Calculated properties

Crystal  Symmetry  System  Theory  Remark  Result
Ba3MgTa2O9  P-3m1  (0001) surface, ending in half a plane of Mg over Ba, from the bulk band edges  DFT-r2SCAN  -  ionization potential 4.1 eV
layered perovskite lanthanum dititanate  #4  Cl incorporated on the O sublattice (ClO), Wyck. 2a, frac. coords. 0.4 0.76 0.06, most defect-favoring growth limit  r2SCAN with HSE06 band edges  further charges may be stable  formation energy with Fermi level at valence band top (charge +1) -2.30 eV
CsCl-type ScAl  -  neutral Al monovacancy (VAl), in the aluminum-rich limit  DFT-r2SCAN  -  formation energy 1.4 eV
tetragonal scheelite bismuth vanadium tetraoxide  -  -  DFT-r2SCAN  -  formation energy -2.1 eV/atom
NdAgPb  P63mc  (10-10) surface, ending in half a plane of Nd over AgPb  DFT-r2SCAN  -  tensile surface stress averaged over directions -0.5 N/m
K2NiF4-type calcium orthosilicate  #139  O monovacancy (VO), 4c position, (x, y, z) = (0, 0.5, 0), growth chemical potentials minimizing the defect's E_form  r2SCAN with HSE06 band edges  further charges may be stable  formation energy with Fermi level at valence band top (charge +2) -5.64 eV; formation energy with Fermi level at valence band top (charge +1) -2.34 eV; formation energy with Fermi level at valence band top (charge 0) 1.35 eV
ZnRhF5  #15  Zn monovacancy (VZn), growth conditions giving the lowest defect formation energy  r2SCAN with HSE06 band edges  further charges may be stable  formation energy with Fermi level at valence band top (charge -1) 1.85 eV; formation energy with Fermi level at valence band top (charge -2) 3.81 eV
(1 1 1) B2 RhGa surface  -  terminated by Ga over Rh and, on the other side, terminated by Rh over Ga  DFT-r2SCAN  -  mean surface energy 1.69 J/m²; mean tensile surface stress averaged over directions 3.0 N/m
NaPrSe2  #166  -  r2SCAN+rVV10  -  volume 27 Å³/atom
GaRhO3  #36  -  r2SCAN+rVV10  -  exfoliation energy 48.2 meV/Å²; exfoliation energy 75 meV/atom; exfoliation energy without relaxing the layer 59.9 meV/Å²; layer ionisation energy 5.80 eV
ZrGe2O6  #15  Al incorporated on the Zr sublattice (AlZr)  r2SCAN with HSE06 band edges  -  unpaired electrons (charge +1) 0.00; unpaired electrons (charge 0) 1; unpaired electrons (charge -1) 0.00
Li2IBr·2H2O  #25  -  r2SCAN+rVV10  -  computed least direct gap with spin-orbit coupling 4.25 eV
lithium hydride (LiH)  #225  Cr incorporated on the Li sublattice (CrLi), growth conditions giving the lowest defect formation energy  r2SCAN with HSE06 band edges  -  formation energy with Fermi level at valence band top (charge +5) -4.38 eV; formation energy with Fermi level at valence band top (charge +4) -4.22 eV; formation energy with Fermi level at valence band top (charge +3) -3.77 eV; formation energy with Fermi level at valence band top (charge +2) -3.55 eV; formation energy with Fermi level at valence band top (charge +1) -1.23 eV; formation energy with Fermi level at valence band top (charge 0) 1.86 eV
Sc2Nb3Si4  Pnma  (100) surface, ending in half a plane of Sc over Si  DFT-r2SCAN  -  surface energy 2.4 J/m2
(1 1 0) AgGeNbO5 surface  #15  terminated by O over AgGeO, from the bulk band edges  DFT-r2SCAN  -  electron affinity 4.3 eV
CaAl2Si2-type BaMg2As2  -  La incorporated on the Ba sublattice (LaBa), growth conditions giving the lowest defect formation energy  r2SCAN+rVV10 with HSE06 band edges  -  formation energy with Fermi level in mid gap -0.43 eV
(1 0 0) Cs2MgCl4 surface  #62  terminated by Cs over a half layer of Cl and Cs  r2SCAN+rVV10  -  surface energy 0.3 J/m2
Sc3Cu4Si4  Immm  (121) surface, ending in Cu over Si  DFT-r2SCAN  -  work function 4.3 eV
AgCd2AlS4  I-42m  S vacancy, in the growth that favours it most  r2SCAN with HSE06 band edges  -  formation energy with Fermi level at valence band top (charge +2) 0.09 eV; formation energy with Fermi level at valence band top (charge 0) 2.17 eV; formation energy with Fermi level at valence band top (charge -1) 4.70 eV; formation energy with Fermi level at valence band top (charge -2) 7.72 eV
silicon dicarbodiimide (Si(CN2)2)  #224  B incorporated on the Si sublattice (BSi)  DFT-HSE06  further charges may be stable; The perfect crystal gains by a distortion that a defect or a carrier set off in another calculation, so it is probably unstable at 0 K, and these numbers are for the undistorted form  transition level above valence band (+1/0) 0.28 eV; transition level below conduction band (+1/0) 5.29 eV; transition level above valence band (0/-1) 0.76 eV; transition level below conduction band (0/-1) 4.82 eV
bismite (bismuth sesquioxide)  -  Mg incorporated on the Bi sublattice (MgBi), Wyckoff site 4e at 0.02, 0.18, 0.36, growth conditions giving the lowest defect formation energy  r2SCAN with HSE06 band edges  further charges may be stable  formation energy with Fermi level in mid gap 0.85 eV
(0 1 0) C10H13O11Pr surface  #2  terminated by 2 H (out of H3O) over HO (out of H3O) and CH3  r2SCAN+rVV10  -  surface energy 0.2 J/m2
barium diazenide (BaN2)  #15  (1 1 0) facet, terminated by Ba over N  DFT-r2SCAN  -  work function 2.3 eV
UH12C8O6  P-1  (011) surface, ending in H over C and 2 H, from the bulk band edges  r2SCAN+rVV10  -  ionization potential 7.1 eV
hafnon (hafnium(IV) silicate)  -  H interstitial adjacent to Al incorporated on the Si sublattice (H_i–Al_Si)  DFT-HSE06  -  metastable transition level above valence band (0/-1) 6.79 eV; metastable transition level below conduction band (0/-1) 0.45 eV; metastable transition level above valence band (-1/-2) 3.79 eV; metastable transition level below conduction band (-1/-2) 3.45 eV
MgO  Fm-3m  N on O's site next to interstitial H  DFT-HSE06  N_O–H_i(+4) may not be converged  net spin moment (charge +4) 0 μB
wurtzite-derived Mg2SbN3  -  N monovacancy (VN), Wyckoff site 8b, x = 0.16, y = 0.17, z = 0.39, at equilibrium with the host's decomposition phases  r2SCAN with HSE06 band edges  further charges may be stable  formation energy with Fermi level at valence band top (charge +2) -0.46 eV; formation energy with Fermi level at valence band top (charge +1) -0.92 eV; formation energy with Fermi level at valence band top (charge 0) 1.74 eV
(1 1 0) Pr2USe5 surface  #62  terminated by Se over Se, Se, Se and 2 Pr  r2SCAN+rVV10  4f moments left out  moment within spheres of topmost atoms (U) 2.03 μB
baddeleyite-type hafnium(IV) oxide  -  Sr incorporated on the Hf sublattice adjacent to Si incorporated on the Hf sublattice (SrHf–SiHf)  DFT-HSE06  some electrons of Si_Hf–Sr_Hf(-4) may be the host's own  metastable transition level above valence band (-3/-4) 5.40 eV; metastable transition level below conduction band (-3/-4) 0.28 eV
monoclinic gallium sesquioxide  -  O monovacancy adjacent to C incorporated on the O sublattice (VO–CO)  DFT-HSE06  -  metastable transition level above valence band (0/-1) 3.88 eV; metastable transition level below conduction band (0/-1) 0.30 eV; metastable transition level above valence band (-1/-2) 3.58 eV; metastable transition level below conduction band (-1/-2) 0.60 eV
Ca3Si8P14  #14  As incorporated on the P sublattice (AsP), Wyckoff site 4e at 0.41, 0.1, 0.29, growth conditions giving the lowest defect formation energy  r2SCAN with HSE06 band edges  -  formation energy with Fermi level at valence band top (charge 0) -0.08 eV
(11-21) Y3PdPt2In3 surface  #189  terminated by PdIn over Y and, on the other side, terminated by 2 Pt over 2 Y  DFT-r2SCAN  -  mean surface energy 1.17 J/m²; mean tensile surface stress averaged over directions 1.2 N/m